First-principles data

Q: What does r2SCAN molecular dynamics give for the recoil ejection of HfBr3 from the surface of amorphous HfO2 with 6.7 OH per nm², then modified (OH replaced by Br: 6.7 per nm²) (kick along the outward normal to the group HfBr3 as a whole with ligands that it shared with its neighbours, which has 2 Hf-O and 1 Br-Hf bonds to the surface and whose Hf lies 2.07 Å below the highest atom, 1.19 nm² cell at 0 K, one trajectory after a recoil of 10.58 eV, the departing fragment being the kicked atoms with any ligands that hung on them, less any that have broken away) (remark: a learned potential made the glass)?
A: The perpendicular kinetic energy of the ejecting fragment, t = 26.04 fs is 8.80 eV, the perpendicular kinetic energy of the ejecting fragment, t = 50.04 fs is 7.08 eV, the perpendicular kinetic energy of the ejecting fragment, t = 80.04 fs is 5.80 eV, the perpendicular kinetic energy of the ejecting fragment, t = 113.04 fs is 4.26 eV, the perpendicular kinetic energy of the ejecting fragment, t = 149.04 fs is 3.41 eV and the perpendicular kinetic energy of the ejecting fragment, t = 191.04 fs is 2.84 eV.

Q: What does r2SCAN molecular dynamics give for the recoil ejection of ZnF from the surface of wz-ZnO(101̄0) surface, modified from bare by replacing O with 2 F (6.0 nm⁻²) (outward-normal kick to the whole ZnF group incl. shared ligands, 1 Zn-O, 2 Zn-F and 1 F-Zn bonds to the surface, Zn 0.75 Å below the highest atom, 1.34 nm² cell, 0 K, one trajectory, 12.09 eV recoil, departing fragment = kicked atoms plus ligands that stayed on them, minus any that broke away) (remark: may be off, as the trajectory didn't conserve energy well)?
A: The perpendicular kinetic energy of the ejecting fragment, t = 9.93 fs is 11.21 eV, the perpendicular kinetic energy of the ejecting fragment, t = 20.69 fs is 9.81 eV, the perpendicular kinetic energy of the ejecting fragment, t = 31.98 fs is 8.25 eV, the perpendicular kinetic energy of the ejecting fragment, t = 44.39 fs is 6.53 eV, the perpendicular kinetic energy of the ejecting fragment, t = 58.72 fs is 4.67 eV and the perpendicular kinetic energy of the ejecting fragment, t = 73.52 fs is 3.00 eV.